Calculated properties

* amorphous SiO2 with 4.1 OH per nm², bis(ethylcyclopentadienyl)ruthenium adsorbed on a full inhibitor layer of dichlorodimethylsilane (bound by SiMe2Cl2 + H* → SiC2H6Cl* + HCl; 2.8 per nm²), less one molecule per cell,, 1.45 nm² cell: transition-state theory on ωB97M-V//r²SCAN+rVV10 (remark: not checked against measurements; one patch of a glass that a learned potential made; the slab has a lower form; with estimated vibrations) Ea(molecular desorption, 250 °C) in the Arrhenius rate law 0.87 eV, common logarithm of k_des in s⁻¹ for the molecularly adsorbed species leaving intact at 150 °C 7.8, common logarithm of k_des in s⁻¹ for the molecularly adsorbed species leaving intact at 250 °C 9.8, common logarithm of k_des in s⁻¹ for the molecularly adsorbed species leaving intact at 350 °C 11.2